Computed values

Compound  Theory  Remark  Thermodynamic energy threshold E_thr at 0 K [eV]
IrCl₂⁺ + OH + 2e⁻ channel in electron ionization of gas-phase IrCl₂(OH)  PBE0-D3(BJ)//ωB97X-D3(BJ)  not checked against measurements; a ground state's spin is unsure  12.35